DFT results

Compound  Symmetry  System  Theory  Remark  Result
Ag3Ga  #221  -  PET-MAD-S 1.6 (machine-learned potential)  -  atomic volume 17.0 Å^3/atom
ordered W0.5Mo0.5S2  #187  -3% axial strain in the [11-20] direction  r²SCAN+D3(BJ)  -  length of lattice vector a 3.162 Å; lattice parameter c 12.41 Å; ρ 6.427 g/cm3; mean nearest-neighbor separation 2.386 Å; minimum first-shell distance around S 2.384 Å; maximum first-shell bond length around sulfur 2.415 Å
In2LiPt  #225  -  DFT-PBEsol  -  enthalpy of formation -0.53 eV/atom
Rb4AlGa3Si2Ge2  Imm2  +1.6% uniaxial strain along [001]  hybrid DFT (HSE06)  -  theoretical electronic band gap 0.60 eV
Ta2W3Nb2  R-3m  -  PET-MAD-S 1.6 (machine-learned potential)  -  G_Hill 62.07 GPa; Young's modulus E in the Hill approximation 166.1 GPa; c11 261.2 GPa; c12 130.2 GPa; c13 124.2 GPa; c33 259.2 GPa
Ge13C  I-4m2  -1% biaxial strain in the (001) plane  DFT (r2SCAN)  -  atomic volume 20.8 Å^3/atom
HfPtSSe3  #156  under biaxial strain of +4.5% in the (0001) plane  r²SCAN+D3(BJ)  without LO-TO splitting  maximum zone-center phonon frequency (no LO-TO splitting) 278 cm-1
Hg6ZnS2Se5  R3m  -  Stillinger-Weber (force field)  -  bulk modulus B 58 GPa
AgO2Y2  #139  -  hybrid DFT (HSE06)  -  theoretical electronic band gap 0.00 eV
Ge2Pb3Si4Sn3  #8  -  SCAN  doubtful: it includes the strain energy of another functional's geometry  ΔH_mix relative to Sn3Si2Ge (Imm2) and Pb3Si2Ge (Imm2) 8.828 meV per atom
Cl6Na2PbSn  #146  -  DFT-PBEsol  -  reciprocal of the direction-averaged inverse hole effective mass 1.065 m_0; G_Hill 5.97 GPa; Young's modulus E in the Hill approximation 16.32 GPa; c11 28.83 GPa; c12 19.51 GPa
Ba  #63  -  DFT-PBEsol  -  lowest zone-centre optic mode frequency (negative when imaginary) 24.66 cm-1